With r²SCAN, we obtain for Y substituting for La in LaAu [Cmcm] (1 in 12) a density of electronic states g(E) within roughly 0.4 eV on either side of the Fermi level of 0.746 states/eV per atom.
Calculations on Ga2NAs [P3m1, #156] with PBE yield a density of electronic states g(E) within roughly 0.4 eV on either side of the Fermi level of 0.144 states/eV per atom.
With LAK, we obtain for Ge_{As} (site 2 of 2) in NbMoAs2 (niobium molybdenum arsenide) [P-3m1, #164] (substituted fraction x = 1/16) a density of electronic states g(E) within roughly 0.4 eV on either side of the Fermi level of 0.438 states/eV per atom.
With r²SCAN, we obtain for O substituting for N in MoN [P63/mmc] (1 in 16) a density of electronic states g(E) within roughly 0.4 eV on either side of the Fermi level of 0.431 states/eV per atom.
With r²SCAN, we obtain for PbSiGe2 [R3m, #160] a density of electronic states g(E) within roughly 0.4 eV on either side of the Fermi level of 0.118 states/eV per atom.
With PBE, we obtain for Ta_{Hf}× in HfTaSi (hafnium tantalum silicide) [Pnma, #62] (calculated in a cell of 24 atoms) a density of electronic states g(E) within roughly 0.4 eV on either side of the Fermi level of 0.448 states/eV per atom.
Calculations on TaSn4S10 [P-3m1] with r2SCAN+rVV10 yield a density of electronic states g(E) within roughly 0.4 eV on either side of the Fermi level of 0.167 states/eV per atom.
With PBE, we obtain for SrHfZn4Sb4 (strontium hafnium zinc antimonide) [P2/m, #10] a density of electronic states g(E) within roughly 0.4 eV on either side of the Fermi level of 0.369 states/eV per atom.
Calculations on v_{Ge}× (site 3 of 5) in ordered Sn0.1Si0.4Ge0.5 [Cm, #8] (calculated in a cell of 30 atoms) with vdW-DF2 yield a density of electronic states g(E) within roughly 0.4 eV on either side of the Fermi level of 0.202 states/eV per atom.
Calculations on NbWS3Se [P3m1, #156] with rev-vdW-DF2 (remark: doubtful) yield a density of electronic states g(E) within roughly 0.4 eV on either side of the Fermi level of 0.396 states/eV per atom.
Calculations on As substituting for Se in PdSe2 [Pa-3] (1 in 16) with r²SCAN yield a density of electronic states g(E) within roughly 0.4 eV on either side of the Fermi level of 0.535 states/eV per atom.
Calculations on Rb2Cu2Cl3Br3 [Cm, #8] with PBEsol yield a density of electronic states g(E) within roughly 0.4 eV on either side of the Fermi level of 0.626 states/eV per atom.